DFT results

Q: What does DFT (r2SCAN) give for a Ru atom occupying a Zn lattice site in sphalerite (zinc sulfide) (remark: this charge state isn't settled)?
A: The QTAIM charge of the Ru atom with the defect in the 0 charge state is 0.66 e.

Q: What does DFT (r2SCAN) give for Ru on C's site in Si2CN4 (Aea2) (remark: this charge state isn't settled)?
A: The QTAIM charge of the Ru atom with the defect in the 0 charge state is 1.17 e and the QTAIM charge of the Ru atom with the defect in the -2 charge state is 1.01 e.